Computed values

formula; symmetry; system; theory; remark; result
titanium zirconium silicide TiZr2Si2; P4/mbm, #127; in the TiTa2Si2 lattice; hybrid DFT (HSE06); -; density of states within about 0.2 eV of the Fermi level 0.656 states/eV per atom
zirconium tantalum carbide ZrTa2C; Cmmm, #65; under biaxial strain of +2% in the (001) plane, other dimensions fixed; vdW-DF-cx; -; "density of states within about 0.2 eV of the Fermi level 0.548 states/eV per atom; mean Fermi velocity 3.451 10⁵ m/s; energy relative to the unstrained cell 18.87 meV/atom; mean in-plane stress, positive in tension 8.951 GPa"
palladium zinc arsenide Pd5ZnAs; P4/mmm, #123; -; DFT (r2SCAN); -; density of states within about 0.2 eV of the Fermi level 0.342 states/eV per atom
B3GaAlSb5; R3m, #160; -; AM05; -; density of states within about 0.2 eV of the Fermi level 0.077 states/eV per atom
intermetallic Pt3Au2; P-3m1, #164; (11-20)-plane biaxial strain: +2%; LDA (VWN); -; density of states within about 0.2 eV of the Fermi level 0.964 states/eV per atom
intermetallic NiCu4; I4/m, #87; (001)-plane biaxial strain: -2.4%; optPBE-vdW; -; "density of states within about 0.2 eV of the Fermi level 0.430 states/eV per atom; energy relative to the unstrained cell 6.928 meV/atom; mean in-plane stress, positive in tension -4.198 GPa"
ordered CsNi2Se1.5S0.5; Amm2, #38; -; DFT (PBEsol); -; "density of states within about 0.2 eV of the Fermi level 1.170 states/eV per atom; shear modulus (Hill average) 16.23 GPa; Young's modulus (Hill average) 42.78 GPa; Poisson's ratio (Hill average) 0.318; longitudinal speed of sound in a polycrystal 3.168 km/s; transverse speed of sound in a polycrystal 1.636 km/s"
intermetallic FePtNi; I4mm, #107; (110)-plane biaxial strain: +2.4%; hybrid DFT (HSE06); doubtful: it relaxed to a cell whose proportions differ from the given one's by over 8%; "density of states within about 0.2 eV of the Fermi level 0.274 states/eV per atom; spin polarisation near the Fermi level -29.34 %; largest spin moment on one atom 3.552 μB; energy relative to the unstrained cell 12.80 meV/atom; mean in-plane stress, positive in tension 6.120 GPa"
intermetallic CaMg3Zn; I4mm, #107; -; DFT (PBEsol); -; "density of states within about 0.2 eV of the Fermi level 0.613 states/eV per atom; Drude plasma energy (mean over directions) 6.348 eV; Drude plasma energy (in the basal plane) 6.429 eV; Drude plasma energy (along c) 6.183 eV; resistivity times mean free path, ρλ (mean over directions) 10.16 10⁻¹⁶ Ω m²; resistivity times mean free path, ρλ (in the basal plane) 10.03 10⁻¹⁶ Ω m²"
VMo; Cmmm; -; LAK; -; "density of states within about 0.2 eV of the Fermi level 0.946 states/eV per atom; mean Fermi velocity 4.797 10⁵ m/s"
ordered Ge0.7Sn0.3; Imm2, #44; -; vdW-DF3-opt2; -; density of states within about 0.2 eV of the Fermi level 0.087 states/eV per atom
titanium germanide TiGe; Cmcm, #63; in the ZrGe lattice; DFT (r2SCAN); -; "density of states within about 0.2 eV of the Fermi level 0.712 states/eV per atom; mean Fermi velocity 2.611 10⁵ m/s"
intermetallic W4CuAl5; P4/mmm, #123; -; hybrid DFT (HSE06); -; density of states within about 0.2 eV of the Fermi level 0.428 states/eV per atom
SnTi2S2Se4; C2, #5; -; optB88-vdW; -; density of states within about 0.2 eV of the Fermi level 0.337 states/eV per atom
Co2In3; P-3m1; -; hybrid DFT (HSE06); -; "density of states within about 0.2 eV of the Fermi level 0.296 states/eV per atom; spin polarisation near the Fermi level 10.15 %; largest spin moment on one atom 1.980 μB"
intermetallic CuInBi; P63mc, #186; -; HISS; -; density of states within about 0.2 eV of the Fermi level 0.322 states/eV per atom
intermetallic TiRu7; P-6m2, #187; -; r2SCAN+D3(BJ); -; density of states within about 0.2 eV of the Fermi level 0.942 states/eV per atom
intermetallic HfScCu; I4mm, #107; in the HfTiCu lattice; hybrid DFT (HSE06); -; "density of states within about 0.2 eV of the Fermi level 0.882 states/eV per atom; mean Fermi velocity 2.867 10⁵ m/s"
NiSi2; Fm-3m; -2.25% biaxial strain in the (110) plane; vdW-DF3-opt2; -; "density of states within about 0.2 eV of the Fermi level 0.294 states/eV per atom; mean Fermi velocity 6.546 10⁵ m/s; energy relative to the unstrained cell 9.989 meV/atom; mean in-plane stress, positive in tension -5.419 GPa"
yttrium copper aluminum germanide Y3CuAl3Ge2; P-62m, #189; -; GAM; -; density of states within about 0.2 eV of the Fermi level 0.397 states/eV per atom
calcium scandium selenide CaScSe2; R-3m, #166; in the CaYSe2 lattice; HSE12s+SOC; -; "density of states within about 0.2 eV of the Fermi level 0.456 states/eV per atom; mean Fermi velocity 4.943 10⁵ m/s"
Ru7Rh2; P-31m; -; AM05; -; density of states within about 0.2 eV of the Fermi level 0.979 states/eV per atom
lithium palladium antimonide Li2PdSb; F-43m, #216; -; rev-vdW-DF2; -; "density of states within about 0.2 eV of the Fermi level 0.332 states/eV per atom; mean Fermi velocity 7.747 10⁵ m/s"
intermetallic Zr2Ir3In2; R-3m, #166; -; DFT (r2SCAN); -; density of states within about 0.2 eV of the Fermi level 0.285 states/eV per atom
Sr2IrRuFe2Pb4; C222, #21; -; DFT (r2SCAN); -; "density of states within about 0.2 eV of the Fermi level 0.491 states/eV per atom; spin polarisation near the Fermi level 9.16 %; largest spin moment on one atom 3.118 μB"
intermetallic Ti2Cd; I4/mmm, #139; -; AM05; -; "density of states within about 0.2 eV of the Fermi level 0.655 states/eV per atom; mean Fermi velocity 2.862 10⁵ m/s"
intermetallic YMgLaAg; F-43m, #216; -; r2SCAN+rVV10; -; "density of states within about 0.2 eV of the Fermi level 1.077 states/eV per atom; mean Fermi velocity 2.843 10⁵ m/s"
Hg2GePbBi4; I-4, #82; -; hybrid DFT (HSE06); -; density of states within about 0.2 eV of the Fermi level 0.135 states/eV per atom
BaPdCuGa; R3m; -3% biaxial strain in the (0001) plane; TM; -; "density of states within about 0.2 eV of the Fermi level 0.632 states/eV per atom; mean Fermi velocity 5.035 10⁵ m/s; mean in-plane stress, positive in tension -4.835 GPa"
tantalum titanium silicide TaTiSi4; C2/m, #12; -; hybrid DFT (HSE06); -; density of states within about 0.2 eV of the Fermi level 0.362 states/eV per atom
ThCr2Si2-type SrCo2Si2; I4/mmm, #139; (001)-plane biaxial strain: +0.5%; SOGGA; -; "density of states within about 0.2 eV of the Fermi level 0.490 states/eV per atom; energy relative to the unstrained cell 0.575 meV/atom; mean in-plane stress, positive in tension 1.041 GPa"
L12 TiPd3; Pm-3m, #221; (001)-plane biaxial strain: +1%; hybrid DFT (HSE06); -; "density of states within about 0.2 eV of the Fermi level 0.306 states/eV per atom; mean Fermi velocity 3.128 10⁵ m/s; energy relative to the unstrained cell 2.427 meV/atom; mean in-plane stress, positive in tension 2.627 GPa"